DFT results

Formula  System  Method  Hirshfeld charge at the TS geometry of the H atom taking part in the reaction [e]
α-cristobalite SiO2(101) surface with 4.9 single silanol groups/nm²  reaction O-Pd(acac)* + HCOOH → O-Pd(O2CH)* + Hacac (co-reactant's ligand exchange; following O-H* + Pd(acac)2 → O-Pd(acac)* + Hacac; the grafted Pd is bonded to one O and one OH of the surface), cell area 1.63 nm²  r2SCAN+rVV10  0.10